BaRhGe3 [I4mm, tetragonal] was studied in mBEEF, where its theoretical band gap equals 0.00 eV.